Mo1 S1 Se1 (P-6m2), uniaxial strain ∥ [11-20]: -1.5%, transverse dimensions constant
functional: optB88-vdW
remark: doubtful
electron effective mass m*: 0.55 m_e

InGaZnO4 (R3m), -1% uniaxial strain along [11-20]
functional: PBE+D3(BJ)
electron effective mass m*: 0.20 m_e
measured: unstrained InGaZnO4 (amorphous): electron mass 0.34 m_e

Sc3Ga2N5 (C2/m)
functional: DFT-PBEsol
electron effective mass m*: 0.46 m_e

ordered Mg0.2Cd0.6Zn0.2Te (Cm), +1% biaxial strain parallel to (001)
functional: DFT (r2SCAN)
electron effective mass m*: 0.12 m_e